DFT results

CaCu3Si2Ge2O12 (C2/m)
functional: B3LYP
net spin moment: 0.15 μB/atom